At the B2GP-PLYP-D3(BJ)//ωB97X-D3(BJ) level, the gas-phase dissociation W(SiMe3)F5 → W(SiMe3)F4 + F (remark: not checked against measurements) shows a bond dissociation energy (BDE) at 0 K of 4.28 eV. At the r2SCAN-D4//ωB97X-D3(BJ) level, the reaction OsCl(g) → Os(g) + Cl(g) (remark: not checked against measurements; includes a large, rough spin-orbit shift) shows a bond dissociation energy (BDE) at 0 K of 3.96 eV. At the r2SCAN-D4//ωB97X-D3(BJ) level, the gas-phase dissociation PCl2(OtBu) → PCl(OtBu) + Cl (remark: not checked against measurements) shows a bond dissociation energy (BDE) at 0 K of 3.43 eV. At the PBE0-D3(BJ)//ωB97X-D3(BJ) level, the gas-phase dissociation AlMe2(OAc) → AlMe2 + OAc (remark: not checked against measurements) shows a bond dissociation energy (BDE) at 0 K of 5.72 eV. According to PBE0-D3(BJ)//ωB97X-D3(BJ), the gas-phase dissociation GaF3(OMe2) → GaF3 + Me2O (remark: not checked against measurements) has a bond dissociation energy (BDE) at 0 K of 1.23 eV. According to ωB97M-V//ωB97X-D3(BJ), the gas-phase dissociation Nb(OEt)2 → Nb(OEt) + OEt (remark: not checked against measurements; a structure keeps a stray imaginary mode) has a bond dissociation energy (BDE) at 0 K of 5.09 eV. At the PBE0-D3(BJ)//ωB97X-D3(BJ) level, the gas-phase dissociation Sn(NHMe)(NEtMe) → Sn(NHMe) + NEtMe (remark: not checked against measurements) shows a bond dissociation energy (BDE) at 0 K of 2.50 eV. According to r2SCAN-D4//ωB97X-D3(BJ), GeH2Br → GeHBr + H (gas phase) (remark: not checked against measurements) has a bond dissociation energy (BDE) at 0 K of 2.04 eV. At the PBE0-D3(BJ)//ωB97X-D3(BJ) level, the gas-phase dissociation n-C3F7I → CF2ICF2 + CF3 (parent molecule: heptafluoro-1-iodopropane) (remark: not checked against measurements) shows a bond dissociation energy (BDE) at 0 K of 3.56 eV. According to PBE0-D3(BJ)//ωB97X-D3(BJ), the reaction C2F5CN(g) → CF2CN(g) + CF3(g) (parent molecule: pentafluoropropionitrile) (remark: not checked against measurements) has a bond dissociation energy (BDE) at 0 K of 3.39 eV. According to PBE0-D3(BJ)//ωB97X-D3(BJ), the gas-phase dissociation BF(OH)2 → BF(OH) + OH (remark: not checked against measurements) has a bond dissociation energy (BDE) at 0 K of 6.16 eV. At the r2SCAN-D4//ωB97X-D3(BJ) level, CoF4 → CoF3 + F (gas phase) (remark: not checked against measurements) shows a bond dissociation energy (BDE) at 0 K of 2.54 eV. According to PBE0-D3(BJ)//ωB97X-D3(BJ), the gas-phase dissociation SiMe3(OH) → SiMe3 + OH (remark: not checked against measurements) has a bond dissociation energy (BDE) at 0 K of 5.35 eV. At the B2GP-PLYP-D3(BJ)//ωB97X-D3(BJ) level, the gas-phase dissociation Htfac → CH3C(O)CHCCF3 + OH (parent molecule: trifluoroacetylacetone (enol)) (remark: not checked against measurements) shows a bond dissociation energy (BDE) at 0 K of 5.14 eV. According to CCSD(T)//ωB97X-D3(BJ), the gas-phase dissociation BH2(OMe) → BH(OMe) + H (remark: not checked against measurements) has a bond dissociation energy (BDE) at 0 K of 4.44 eV. At the ωB97M-V//ωB97X-D3(BJ) level, Si(SiH3)F3 → Si(SiH3)F2 + F (gas phase) (remark: not checked against measurements) shows a bond dissociation energy (BDE) at 0 K of 6.83 eV. According to B2GP-PLYP-D3(BJ)//ωB97X-D3(BJ), GeCl2I2 → GeCl2I + I (gas phase) (remark: not checked against measurements) has a bond dissociation energy (BDE) at 0 K of 2.47 eV. According to r2SCAN-D4//ωB97X-D3(BJ), the gas-phase dissociation SnMe3(OSiH3) → SnMe2(OSiH3) + CH3 (remark: not checked against measurements) has a bond dissociation energy (BDE) at 0 K of 2.65 eV. According to CCSD(T)//ωB97X-D3(BJ), the gas-phase dissociation HfOCl → HfO + Cl (remark: not checked against measurements) has a bond dissociation energy (BDE) at 0 K of 4.12 eV. At the ωB97M-V//ωB97X-D3(BJ) level, the gas-phase dissociation (CH2SiH2)3 → C3H11Si3 (SMILES [CH]1[SiH2]C[SiH2]C[SiH2]1) + H (parent molecule: 1,3,5-trisilacyclohexane) (remark: not checked against measurements) shows a bond dissociation energy (BDE) at 0 K of 4.20 eV. At the r2SCAN-D4//ωB97X-D3(BJ) level, the gas-phase dissociation SnH3(iPr) → SnH3 + iPr (remark: not checked against measurements) shows a bond dissociation energy (BDE) at 0 K of 2.26 eV. According to ωB97M-V//ωB97X-D3(BJ), the gas-phase dissociation TaCl3 → TaCl2 + Cl (remark: not checked against measurements; a ground state's spin is unsure; spin-contaminated) has a bond dissociation energy (BDE) at 0 K of 4.96 eV. At the ωB97M-V//ωB97X-D3(BJ) level, the loss of one Al atom from Al(OAc) to give OAc in the gas phase (remark: not checked against measurements) shows a bond dissociation energy (BDE) at 0 K of 5.51 eV. At the B2GP-PLYP-D3(BJ)//ωB97X-D3(BJ) level, the reaction ZrF4(PH3)(g) → ZrF4(g) + PH3(g) (remark: not checked against measurements) shows a bond dissociation energy (BDE) at 0 K of 0.46 eV.